crystal & case & functional & remark & initial-state O 1s core-level shift (CLS) from the mean O binding energy in the defect-free film [eV] & initial-state chemical shift of the O 1s XPS binding energy from the same atom's defect-free value [eV] \\
\hline
non-crystalline InGaZnO$_4$ formed by cooling at 3 kelvin per picosecond & O atom (bonded to 2 In, 1 Ga and 1 Zn; 3.31 Å from the defect) at interstitial H (charge -1; as H on metal; nearest metals Zn at 1.6 Å, In at 1.8 Å, In at 3.4 Å, In at 3.4 Å and Zn at 3.4 Å) & DFT (r2SCAN) & not checked against measurements; a learned potential made the glass; usually not the lowest form at this charge; includes a lasting rearrangement of the glass; without the cell's charged background, about 0.2 eV higher per unit of positive charge; with the core hole its sign may differ & 0.06 & 0.26 \\